Simulation summary

[PW91] InCu2AlO4 (space group #164), (11-20) surface plane, 7.8 Å thin film (remark: doubtful: it includes the strain energy of another functional's geometry): surface energy = 0.87 J/m²
[HSEsol] WMo3S8, sheet (remark: doubtful: it includes the strain energy of another functional's geometry): energy of mixing from WS2 and MoS2 as such sheets = -1.516 meV/atom
[r²SCAN+SOC] LaPd5 (space group P6/mmm), neutral Pd vacancy (8-fold site), 36-atom cell: density of states within about 0.4 eV of the Fermi level = 0.651 states/eV per atom
[DFT (r2SCAN)] TiNbO4 (space group #8): volume = 12.7 Å³ per atom
[DFT (PBE)] TiSiO4 (space group #109), (110) surface plane, 8.8 Å thin film: electron affinity = 5.43 eV
[DFT (r2SCAN)] zinc-blende CdO, (110) surface plane, 14.2 Å thin film (remark: doubtful: it includes the strain energy of another functional's geometry): surface energy = 0.96 J/m² [experiment: CdO (Fm-3m): mean surface energy = 0.5 J/m² (rough surface enthalpy from heat of dissolution of powder, heat of solution calorimetry)]
[DFT (LDA)] SnTiSe2Te2 (space group #6), sheet, 2 ML: density of states within about 0.2 eV of the Fermi level = 0.299 states/eV per atom
[revPBE] MnP-type NiSi (space group Pnma), (100) surface, 7.7 Å film: density of states within about 0.2 eV of the Fermi level = 0.556 states/eV per atom
[AM05] NiFe3As8 (space group #10): density of states within about 0.4 eV of the Fermi level = 0.379 states/eV per atom, spin polarisation near the Fermi level = 15.70 %, largest spin moment on one atom = 0.484 μB
[PET-OMat-S (machine-learned potential)] Cs2PbSnI3Cl3 (space group Pmmm) (remark: doubtful: the cell and its end members may not have kept one structure): energy of mixing from Cs2PbSnCl6 and Cs2PbSnI6 in the P4/mmm structure = 31.16 meV/atom
[PBE+D3(BJ)] Ga4Se3S (space group #156), neutral Se antisite on the S site (SeS), 32-atom cell, chemical potentials of the pure elements: formation energy = 0.27 eV
[DFT (PBEsol)] ZnMgO2 (space group #156), Y on the Mg site (YMg), (0001)-oriented, in-plane biaxial strain of -1.5%, 1 of 9 sites doped: lattice constant a = 3.218 Å, lattice constant c = 5.316 Å, mean distance from the doped site to its 4 nearest neighbours = 2.112 Å, change in volume per atom = 1.964 %
[PBE+D3(BJ)] HgCd2SSe2 (space group #44) (remark: doubtful: it includes the strain energy of another functional's geometry): formation energy = -0.43 eV per atom
[BLYP] alpha-Zr, (11-20) surface plane, 4.8 Å thin film: work function = 2.92 eV [experiment: Zr (P63/mmc): work function = 3.93 eV (photoelectric)]
[DFT (r2SCAN)] WMo3C4 (space group Imm2), (100) surface, 4.3 Å film: work function = 4.31 eV
[r²SCAN+D3(BJ)] Zn2Hg2Se2TeS (space group #160): formation energy = -0.44 eV per atom
[DFT (PBEsol)] Sn2Si3C4Ge (space group #8): density of states within about 0.4 eV of the Fermi level = 0.119 states/eV per atom
[DFT (PBEsol)] L12 Co3Ti (space group #221), (111) surface plane, 8.2 Å thin film: largest spin moment on one atom = 1.349 μB
[r²SCAN+D3(BJ)] TiHf2Se6 (space group #12), sheet, 2 ML: ionization potential = 5.68 eV
[DFT (PBE)] Hf2CN (space group #123): bulk modulus = 264 GPa
[DFT (PBEsol)] HfC (space group #139), F on the C site (FC), (001)-oriented, in-plane biaxial strain of +1%, 1 of 16 sites doped: lattice constant a = 3.289 Å, lattice constant c = 4.599 Å, mean distance from the doped site to its 6 nearest neighbours = 2.441 Å, change in volume per atom = 0.274 %
[mBJ] Al2O3 (space group R-3), Ce substituting for Al (site 2 of 3), 1 in 16: net spin moment of the cell = 1 μB, largest spin moment on one atom = 0.858 μB
[DFT (r2SCAN)] Ag3VO4 (space group P-1): lattice constant a = 4.988 Å, lattice constant b = 5.624 Å, lattice constant c = 9.548 Å
[SevenNet-0 (machine-learned potential)] Sn3RbCs2Br9 (space group #164): volume = 40.7 Å³ per atom